Computed values

Q: What does r²SCAN+rVV10 give for an AlInP₂(100) (P4̄m2) [zincblende (110)]/Sr₂In₂O₅(100) (Ima2) junction?
A: The minimum distance across the interface d_min is 1.65 angstrom.

Task: estimate the r²SCAN+rVV10 result for a WN(0001) (P6̄m2)/Ba₃As₂O₈(0001) (R3̄m) junction.
Answer: minimum distance across the interface d_min 2.25 angstrom and interface dipole barrier 5.49 eV

Task: estimate the r²SCAN+rVV10 result for P4/mmm TiAl(110) on Cmcm BaZnOS(010).
Answer: minimum distance across the interface d_min 2.44 angstrom and interface dipole barrier 0.72 eV

Task: estimate the r²SCAN+rVV10 result for a Co₂FeAl(110) (Fm3̄m)/NdSe₂(100) (P2₁/c) junction.
Answer: minimum distance across the interface d_min 2.37 angstrom and interface dipole barrier 0.04 eV

Task: estimate the r²SCAN+rVV10 result for a NdCd(100) (Pm3̄m)/Y₃Al₅O₁₂(100) (Ia3̄d) junction.
Answer: minimum distance across the interface d_min 2.30 angstrom and interface dipole barrier 0.42 eV

Q: What does r²SCAN+rVV10 give for a Hf(101̄0) (P6₃/mmc)/ScAlN₂(010) (Pmc2₁) [wurtzite (10-10)] junction?
A: The minimum distance across the interface d_min is 2.09 angstrom and the interface dipole barrier is 2.09 eV.

Task: estimate the r²SCAN+rVV10 result for a FeCo(110) (Pm3̄m)/MoSe₂(0001) (P6₃/mmc) junction.
Answer: minimum distance across the interface d_min 2.44 angstrom and interface dipole barrier 0.36 eV

Q: What does r²SCAN+rVV10 give for a TbTe(100) (Fm3̄m)/Y₃Al₅O₁₂(100) (Ia3̄d) junction?
A: The minimum distance across the interface d_min is 2.11 angstrom and the interface dipole barrier is 0.52 eV.